Calculated properties

HISS gives the Cl_O defect in a-In-Ga-Zn-O with a cation ratio of In:Ga:Zn = 2:1:1 (original site bonds O–Ga 1.84 Å, O–Zn 1.86 Å, O–In 2.14 Å, EF = E_CBM, chemical potentials from ½Cl2 and ½O2) (remark: a learned potential made the glass; not checked against measurements; one site in one model; includes a lasting rearrangement of the glass) an energy required to form the defect in charge state +1 of 1.34 eV.